According to optB88-vdW//rev-vdW-DF2, the elementary step chd* → cyclo[CH2CHCHCHCHCH]* + H* on Mo(110) with coadsorbed Br at 5.3 per nm² (1.12 nm² cell, chd: 1,3-cyclohexadiene) (remark: the same calculation in rev-vdW-DF2 missed its lab check on clean surfaces' barriers; the layer rearranges into a higher form than its reference, and a lower one may exist; any barrier to entering the layer is left out) has an ETS relative to the gas-phase reactant of -0.97 eV.
At the rev-vdW-DF2 level, CH3CH2OH* dissociation to CH3CHOH* + H* on CO/Ru(0001) with 9.8 CO species/nm² (lateral cell area: 1.02 nm²) (remark: this method missed its lab check on clean surfaces' barriers; the barrier may be too high, as the path starts above the reactants' lowest state; any barrier to entering the layer is left out) shows an ETS relative to the gas-phase reactant of 0.26 eV.
At the RPBE//rev-vdW-DF2 level, the reaction Rh(CH2CHCHCH2)(Cp)* → Rh(CH2CHCCH2)(Cp)* + H* on Rh(211) precovered with 7.9 O per nm² (lateral cell area: 1.78 nm²) (remark: the surface itself rearranges; the layer rearranges into a higher form than its reference, and a lower one may exist) shows an ETS relative to the gas-phase reactant of 1.43 eV and a coverage-induced shift of the transition-state energy from its clean-surface value, both relative to the gas phase of 1.51 eV.
According to optB88-vdW//rev-vdW-DF2, the reaction N2H4* → NH2NH* + H* on Ir(111) precovered with 2.9 CH2CHCH2 per nm² (1.03 nm² cell) (remark: the same calculation in rev-vdW-DF2 missed its lab check on clean surfaces' barriers; any barrier to entering the layer is left out) has an ETS relative to the gas-phase reactant of -0.33 eV.